Calculations on Y3Pt4Ge4 (space group Immm) with DFT-r2SCAN yield a formation energy of -1.06 eV/atom. Calculations on triclinic Cs₂PSe₅ (space group P1̄) with r2SCAN+rVV10 yield a formation energy of -0.78 eV/atom. With r2SCAN+rVV10, we obtain for rhombohedral Tl₃Be₂F₇ (space group R3m) (treated as non-magnetic) a formation energy of -2.74 eV/atom. With DFT-r2SCAN, we obtain for tetragonal YTiSi (space group P4/nmm) a formation energy of -0.74 eV/atom. Calculations on orthorhombic Cs₂AuP (space group Cmcm) with DFT-PBE yield a formation energy of -0.47 eV/atom. With DFT-HSE06, we obtain for cubic Gd₂O₃ a formation energy of -3.56 eV/atom. In the lab, it shows a formation enthalpy of -1819.6 kJ/mol, or -3.7718 eV/atom (298.15 K). Calculations on tetragonal ZnCo₄O₅ (space group I4̄m2) with DFT-HSE06 yield a formation energy of -1.50 eV/atom. Calculations on orthorhombic KAgTe (space group Pnma) with r2SCAN+rVV10 yield a formation energy of -0.73 eV/atom. Calculations on monoclinic HfW₂O₈ (space group C2/c) with r2SCANh yield a formation energy of -2.67 eV/atom. With DFT-PBE, we obtain for hexagonal CsKNaSb (space group P6̄m2) a formation energy of -0.33 eV/atom. With r2SCAN+U, we obtain for trigonal NiPd₂F₆ (space group P312) a formation energy of -1.69 eV/atom. With DFT-HSE06, we obtain for orthorhombic Cs₃Co₂O₅ (space group P2₁2₁2₁) a formation energy of -1.30 eV/atom. With r2SCAN+rVV10, we obtain for trigonal Li₃LaBi₂ (space group P3̄m1) a formation energy of -0.88 eV/atom. With DFT-PBE, we obtain for orthorhombic ZrI₂Cl₂ (space group Cmmm) a formation energy of -1.31 eV/atom. Calculations on tetragonal Cs₂PtI₂Cl₄ (space group I4/mmm) with DFT-PBE yield a formation energy of -1.15 eV/atom. With DFT-r2SCAN, we obtain for YAg2Si2 (space group I4/mmm) a formation energy of -0.42 eV/atom.